| crystal | functional | result |
|---|---|---|
| Ia-3 Gd2O3(110) on top of P-43m Cu3TaTe4(110) | r2SCAN+rVV10 | separation work 0.844 J m⁻²; shortest nearest-neighbour distance across the interface 1.91 Å; interfacial dipole -1.17 eV |
| Fd-3m Ge(100) on top of P4/nmm PbClF(001) | r2SCAN+rVV10 | separation work 0.438 J m⁻²; shortest nearest-neighbour distance across the interface 3.38 Å; interfacial dipole -0.653 eV |
| Pnma ThSe2(001) on top of P6_3/mmc BN(0001) | r2SCAN+rVV10 | separation work 0.346 J m⁻²; shortest nearest-neighbour distance across the interface 3.22 Å; interfacial dipole 1.84 eV |
| P63/mmc Ti(10-10) on Pnma Co2Si(001) | r2SCAN+rVV10 | separation work 5.00 J m⁻²; shortest nearest-neighbour distance across the interface 2.25 Å; contact potential difference Φ(Ti) − Φ(Co2Si) -0.721 eV |
| P-3m1 CaMg2As2(10-11) on P-1 Mg2V2O7(010) | r2SCAN+rVV10 | separation work 0.736 J m⁻²; shortest nearest-neighbour distance across the interface 1.99 Å; interfacial dipole -0.998 eV |